At the r²SCAN level, HLaO2 in P21/m, No. 11 shows a hole mass (harmonic mean over directions) of 2.888 m_e. Experimentally, unstrained CSi (2H, P63mc) has a band gap of 3.2 eV. According to GW (G0W0 from PBEsol), 2H-CSi in P63mc, No. 186 (ε_[11-20] = -1.5%, uniaxial) has a theoretical band gap of 2.98 eV. According to GGA-PBEsol, WMoN2 in Pmm2 (+2% uniaxial strain along [100], other dimensions held) has a mean Fermi velocity of 5.275 10⁵ m/s. At the DFT-LDA level, Cu2NiO3 in P42/mmc shows a theoretical band gap of 0.00 eV. According to PET-OMat-S (machine-learned potential), MoO9W2 in Cmmm, No. 65 (ε_[001] = +1.5%, uniaxial) has a volume of 15.7 Å³ per atom. At the GGA-PBEsol level, Ba2O6PbZr in P4/mmm, No. 123 (biaxially strained by -1.2% in the (001) plane) (remark: doubtful) shows a hole mass (harmonic mean over directions) of 0.564 m_e. According to SevenNet-l3i5 (machine-learned potential), BaHfZn2 in P4/mmm (+2% uniaxial strain along [110], other dimensions held) (remark: doubtful: it relaxed to a cell whose proportions differ from the given one's by over 8%; without LO-TO splitting) has a top optical phonon of 162 cm⁻¹. According to DFT-LDA, AuBe in Pm-3m, No. 221 has an energy of formation of -0.19 eV per atom. At the GGA-PBEsol level, LaNaO6Zr2 in I-42m, No. 121 shows a theoretical smallest direct gap of 3.783 eV. According to rigid-ion Morse (force field), GeSiO4 in P321 (+2% biaxial strain in the (0001) plane) has a volume of 18.7 Å³ per atom. At the SevenNet-0 (machine-learned potential) level, AgAuO in P4/mmm, No. 123 shows a lowest optical phonon at the zone centre (negative if imaginary) of 42.83 cm⁻¹. According to vdW-DF-cx, BiO6Ru2Ti in R3, No. 146 has a net moment of 0.10 μB per atom. According to GGA-PBEsol, FeCo2Ni4Cu in Pmm2 has an energy of formation of 0.01 eV per atom. According to GGA-PBE, C2SiTi in P3m1, No. 156 (P3m1 configuration, 12% heteroatomic pairs) has an energy relative to the P63mc order of -77.34 meV/atom. According to GGA-PBE, InB2N3 in Cmc21 (remark: doubtful) has a mean electron mass of 1.10 electron masses. At the DFT-LDA level, MoNTi in P3m1, No. 156 shows a density of states within about 0.2 eV of the Fermi level of 0.401 states/eV per atom and a mean Fermi velocity of 4.968 10⁵ m/s.